Calculated properties

We ran PW91 on a V_Co[0] center (6-fold site) in tricobalt tetraoxide (Co3O4) [I41/amd] (28-atom cell) (remark: doubtful: the moment doesn't fit the electron count, so bands are partly filled on this k-mesh) and found that its calculated occupied-unoccupied gap is 0.000 eV. When P substituting for Te in Hg5S4Te [I-4m2] (1 in 5) is calculated with GGA-PBEsol, the calculated occupied-unoccupied gap is 0.000 eV. We ran GGA-PBEsol on an In_Pb center in Pb2SnSi3Ge6 [P31m] (1 in 6) and found that its calculated occupied-unoccupied gap is 0.000 eV. We ran GGA-PBEsol on As substituting for Se (site 3 of 3) in Hg8S3Se3Te2 [P3m1] (1 in 9) and found that its calculated occupied-unoccupied gap is 0.000 eV.